DFT results

Task: estimate the PBE0-D3(BJ)//ωB97X-D3(BJ) result for the electron-induced loss of a singly charged chlorine cation from gas-phase CCl4 leaving neutral CCl3 and 2 free electrons.
Answer: reaction threshold energy from thermochemistry at 0 K 15.74 eV